Calculated properties

O* on Ni_ML/Co/Ni(111) | BEEF-vdW (VASP, free layers: 2, k points: 12, layers: 4) | O chemisorption energy at 1/4 ML -1.96 eV | work function change at 1/4 ML 1.02 eV
oxygen chemisorbed on a one-atom-thick rhenium overlayer on the (111) face of platinum at -3 percent strain | r²SCAN (VASP) | O chemisorption energy at 1/4 ML -3.25 eV | oxygen adsorption energy for the coverage step from 1/4 to 1/2 ML -3.22 eV | differential E$_{ad}$ of O (θ from 1/2 to 1 ML) -2.92 eV
oxygen adsorbed on +2%-strained Ag(111) with a subsurface Au layer | PET-MAD (a learned potential) | O chemisorption energy at 1/4 ML -1.51 eV | oxygen adsorption energy for the coverage step from 1/4 to 1/2 ML -0.35 eV | differential E$_{ad}$ of O (θ from 1/2 to 1 ML) 0.95 eV | ν$_⊥$(O) at 1/4 ML 351 cm-1
O/Rh(1 ML)/Os(0001) | HSE06 (VASP, free layers: 2, k points: 12, layers: 4) | O chemisorption energy at 1/4 ML -1.66 eV | oxygen adsorption energy for the coverage step from 1/4 to 1/2 ML -1.20 eV | work function change at 1/4 ML 1.22 eV
O* on Tc_ML/Cu/Tc(0001) | HSE06 (VASP, free layers: 3, layers: 6) | O chemisorption energy at 1/4 ML -3.66 eV | work function change at 1/4 ML -0.14 eV
O/Cu(1 ML)/Rh(111) | r²SCAN (VASP, four layers) | O chemisorption energy at 1/4 ML -2.16 eV | oxygen adsorption energy for the coverage step from 1/4 to 1/2 ML -1.02 eV
+7.5%-strained copper (111) surface with adsorbed O atoms | BEEF-vdW (VASP, free layers: 2, k points: 12, layers: 4) | O chemisorption energy at 1/4 ML -1.74 eV | oxygen adsorption energy for the coverage step from 1/4 to 1/2 ML -0.7 eV
oxygen on a monolayer of Ir on Pd(111) at +0.5% strain | HSE06 (our DFT code, free layers: 2, k points: 12, layers: 4, spin orbit: True) | O chemisorption energy at 1/4 ML -2.51 eV | work function change at 1/4 ML 0.27 eV
oxygen on Re(0001) at +0.5% strain | r²SCAN (VASP) | O chemisorption energy at 1/4 ML -3.80 eV | work function change at 1/4 ML 0.14 eV
oxygen on a monolayer of Re on Ru on Re(0001) at +2% strain | the mean of r²SCAN and BEEF-vdW | O chemisorption energy at 1/4 ML -3.67 eV | oxygen adsorption energy for the coverage step from 1/4 to 1/2 ML -3.57 eV | differential E$_{ad}$ of O (θ from 1/2 to 1 ML) -3.24 eV | work function change at 1/4 ML 0.03 eV | ν$_⊥$(O) at 1/4 ML 513 cm-1 | surface–subsurface layer swap energy with adsorbed O 0.077 eV/atom
O/Mo(1 ML)/Re(0001) | BEEF-vdW (VASP, spin orbit: False) | O chemisorption energy at 1/4 ML -3.88 eV | ν$_⊥$(O) at 1/4 ML 490 cm-1
O on 2 ML Re/Ag(111) under -2% strain | the mean of r²SCAN and BEEF-vdW | O chemisorption energy at 1/4 ML -3.70 eV | surface–subsurface layer swap energy with adsorbed O 0.00 eV/atom
oxygen on a monolayer of Al on Pt(111) | r²SCAN (VASP, free layers: 2, k points: 12, layers: 4) | O chemisorption energy at 1/4 ML -4.88 eV | ν$_⊥$(O) at 1/4 ML 460 cm-1
oxygen adsorbed on a Co bilayer on Cu(111) | BEEF-vdW (VASP, free layers: 3, k points: 12, layers: 6) | O chemisorption energy at 1/4 ML -2.46 eV
oxygen adsorbed on +3%-strained Al(111) with a subsurface Rh layer | r²SCAN (VASP, free layers: 2, k points: 12, layers: 4) | O chemisorption energy at 1/4 ML -4.50 eV | work function change at 1/4 ML 0.24 eV
oxygen chemisorbed on a one-atom-thick molybdenum overlayer on the (110) face of tungsten at +1 percent strain | r²SCAN (VASP, four layers) | O chemisorption energy at 1/4 ML -4.50 eV | ν$_⊥$(O) at 1/4 ML 484 cm-1
oxygen adsorbed on -1%-strained Re(0001) with a subsurface Ir layer | the mean of r²SCAN and BEEF-vdW | O chemisorption energy at 1/4 ML -3.49 eV | ν$_⊥$(O) at 1/4 ML 541 cm-1 | surface–subsurface layer swap energy with adsorbed O 0.59 eV/atom
oxygen on a monolayer of Ni on Pd(111) at -1.5% strain | the mean of r²SCAN and BEEF-vdW | O chemisorption energy at 1/4 ML -2.59 eV | ν$_⊥$(O) at 1/4 ML 404 cm-1 | surface–subsurface layer swap energy with adsorbed O 0.59 eV/atom
oxygen adsorbed on -2.5%-strained Rh(111) with a subsurface Ir layer | r²SCAN (VASP, four layers) | O chemisorption energy at 1/4 ML -2.07 eV | ν$_⊥$(O) at 1/4 ML 525 cm-1
oxygen on +3%-strained Rh_ML/Os/Ru(0001) | HSE06 (VASP) | O chemisorption energy at 1/4 ML -1.91 eV | work function change at 1/4 ML 0.87 eV
-1.3%-strained osmium (0001) surface with adsorbed O atoms | the mean of r²SCAN and BEEF-vdW | O chemisorption energy at 1/4 ML -2.45 eV | ν$_⊥$(O) at 1/4 ML 515 cm-1 | surface–subsurface layer swap energy with adsorbed O 0.00 eV/atom
chemisorbed oxygen on Ir(111) | HSE06 (our DFT code, free layers: 2, layers: 7, spin orbit: False) | O chemisorption energy at 1/4 ML -1.73 eV
oxygen adsorbed on +1%-strained Ir(111) with a subsurface Ru layer | the mean of r²SCAN and BEEF-vdW | O chemisorption energy at 1/4 ML -1.54 eV | oxygen adsorption energy for the coverage step from 1/4 to 1/2 ML -0.97 eV | differential E$_{ad}$ of O (θ from 1/2 to 1 ML) -0.13 eV | work function change at 1/4 ML 0.09 eV | ν$_⊥$(O) at 1/4 ML 491 cm-1 | surface–subsurface layer swap energy with adsorbed O -0.19 eV/atom
O/Re(1 ML)/Pd(111) | r²SCAN (VASP) | O chemisorption energy at 1/4 ML -3.64 eV | oxygen adsorption energy for the coverage step from 1/4 to 1/2 ML -3.49 eV
oxygen adsorbed on -3%-strained Al(111) with a subsurface Zn layer | the mean of r²SCAN and BEEF-vdW | O chemisorption energy at 1/4 ML -4.43 eV | oxygen adsorption energy for the coverage step from 1/4 to 1/2 ML -4.67 eV | surface–subsurface layer swap energy with adsorbed O 1.1 eV/atom
oxygen on a monolayer of Al on Ru(0001) | PET-MAD (a learned potential) | O chemisorption energy at 1/4 ML -5.16 eV | oxygen adsorption energy for the coverage step from 1/4 to 1/2 ML -5.17 eV | differential E$_{ad}$ of O (θ from 1/2 to 1 ML) -5.82 eV | ν$_⊥$(O) at 1/4 ML 430 cm-1
-2%-strained aluminum (111) surface with adsorbed O atoms | the mean of r²SCAN and BEEF-vdW | O chemisorption energy at 1/4 ML -4.39 eV | oxygen adsorption energy for the coverage step from 1/4 to 1/2 ML -4.59 eV | work function change at 1/4 ML -0.10 eV | ν$_⊥$(O) at 1/4 ML 403 cm-1 | surface–subsurface layer swap energy with adsorbed O 0.00 eV/atom
O/Tc(1 ML)/Pd(111) | r²SCAN (VASP, free layers: 3, k points: 12, layers: 6) | O chemisorption energy at 1/4 ML -4.04 eV | oxygen adsorption energy for the coverage step from 1/4 to 1/2 ML -3.67 eV
oxygen on Pt(111) at +10% strain | the mean of r²SCAN and BEEF-vdW | O chemisorption energy at 1/4 ML -1.73 eV | work function change at 1/4 ML 0.21 eV | surface–subsurface layer swap energy with adsorbed O 0.00 eV/atom
oxygen chemisorbed on a one-atom-thick nickel overlayer on the (111) face of copper at -2 percent strain | the mean of r²SCAN and BEEF-vdW | O chemisorption energy at 1/4 ML -2.53 eV | oxygen adsorption energy for the coverage step from 1/4 to 1/2 ML -1.51 eV | differential E$_{ad}$ of O (θ from 1/2 to 1 ML) 0.07 eV | work function change at 1/4 ML 0.74 eV | ν$_⊥$(O) at 1/4 ML 504 cm-1 | surface–subsurface layer swap energy with adsorbed O 0.33 eV/atom
oxygen on Nb(110) at +2% strain | HSE06 (VASP, free layers: 2, layers: 4) | O chemisorption energy at 1/4 ML -5.09 eV | work function change at 1/4 ML -0.26 eV
oxygen chemisorbed on a one-atom-thick ruthenium overlayer on the (111) face of palladium at -2 percent strain | the mean of r²SCAN and BEEF-vdW | O chemisorption energy at 1/4 ML -3.06 eV | oxygen adsorption energy for the coverage step from 1/4 to 1/2 ML -2.69 eV | differential E$_{ad}$ of O (θ from 1/2 to 1 ML) -2.01 eV | surface–subsurface layer swap energy with adsorbed O 0.52 eV/atom